First-principles data

Task: estimate the DFT-r2SCAN result for monoclinic titanium tantalum carbide (TiTa$_{5}$C$_{6}$) [C2/m].
Answer: formation enthalpy -0.8 eV/atom